GGA-PBE predicts that the (11-20) surface of HfMoN2 [P-6m2] (8.9 Å film) (remark: doubtful: it includes the strain energy of another functional's geometry) has a surface energy of 1.41 J m-2.
LDA gives an atomically thin sheet of WMoTe4 [Pmn2_1] (3 layers) an E_vac − E_F of 4.60 eV.
GGA-PBE predicts that CaRuO3 [Pnma] has an electronic density of states near the Fermi level (within about 0.4 eV) of 0.570 states/eV per atom, a spin polarization around the Fermi energy of -25.45 % and a largest atomic spin magnetic moment of 1.125 Bohr magnetons.
GGA-PBE predicts that HfNbZrTiO8 [I-4] has a ΔE_f of -3.09 eV atom⁻¹.
GGA-PBEsol predicts that a neutral O interstitial in CV2 [P-3m1] (27-atom cell) has an electronic density of states near the Fermi level (within about 0.4 eV) of 0.539 states/eV per atom.
LDA predicts that Ga4Sb3As [P-43m] (remark: doubtful: it includes the strain energy of another functional's geometry) has a GaSb–GaAs mixing energy (F-43m endmembers as reference) of 20.23 meV/atom.
GGA-PBEsol gives AlInSc3N5 [Imm2] a hole effective mass (harmonic mean over directions) of 0.456 m0 and an Al2Sc3N5–In2Sc3N5 mixing energy (Immm endmembers as reference) of 35.85 meV/atom.
GGA-PBE gives the (010) surface of Sc2InN3 [Immm] (6.8 Å film) an E_vac − E_VBM of 3.82 eV.
r²SCAN predicts that the (110) surface of L10 PdNi [P4/mmm] (9.4 Å film) has an E_vac − E_F of 4.89 eV.
PBEsol+D3(BJ) gives V_O^{0} (site 2 of 6) in Mg2BiSb3O12 [Cmm2] (36-atom cell) a calculated energy gap between occupied and unoccupied states of 0.313 eV.
PBEsol+D3(BJ) gives an atomically thin sheet of CdZnCl4 [C2/m] (2 layers) an E_vac − E_VBM of 7.66 eV.
GGA-PBEsol predicts that the (010) surface of HfTiSi2 [P21/m] (5.5 Å film) has an E_vac − E_F of 4.01 eV.
GGA-PBEsol predicts that the (001) surface of scheelite-type YVO4 (11.1 Å film) has a surface energy of 0.77 J m-2.
MACE-MPA-0+D3(BJ) (machine-learned potential) predicts that the (10-10) surface of Sc2InGaO6 [P-3m1] (11.7 Å film) has a surface energy of 1.10 J m-2.
SevenNet-0 (machine-learned potential) gives the (11-20) surface of CdZnTe2 [P3m1] (4.4 Å film) a surface energy of 0.11 J m-2.
GGA-PBE gives Ga_Al (site 1 of 4) in In2Al2AsSb3 [Pm] (1 in 8) a cell length a of 8.986 angstrom, a length of lattice vector b of 4.456 angstrom, a lattice constant c of 12.55 angstrom, an average of the 4 shortest interatomic distances from the doping site of 2.655 angstrom and a ΔV_atom/V_atom of 0.078 %.
GGA-PBE gives the (100) surface of Pd4S [P-42_1c] (7.7 Å film) an E_vac − E_F of 4.65 eV.
PET-OMat-S (machine-learned potential) predicts that the (001) surface of CaWO4 [I41/a] (8.6 Å film) has a surface energy of 0.41 J m-2.
PET-MAD-S 1.6 (machine-learned potential) predicts that TaNbAs2P2 [Cm] has a bulk modulus K of 127 GPa.
GGA-PBEsol predicts that the (001) surface of LiAlO2 [P41212] (7.8 Å film) has a ⟨d_NN⟩ of 1.759 angstrom, a slab thickness d between the centres of the outermost atoms of 6.451 angstrom and a minimum distance between any two atoms of 1.671 angstrom.
GGA-PBEsol gives C_N in TaWN2 [P-6m2] (1 in 18) an electronic density of states near the Fermi level (within about 0.4 eV) of 0.371 states/eV per atom.
PET-OMat-S (machine-learned potential) gives PtAuSnGe7 [P1] a bulk modulus K of 67 GPa.
GGA-PBEsol gives Tl2PbSnTe4 [C2/m] a minimum distance between any two atoms of 3.057 angstrom.
PBE+D3(BJ) gives an atomically thin sheet of 2H-SnS2 (1 layer) a hole effective mass (harmonic mean over directions) of 0.461 m0.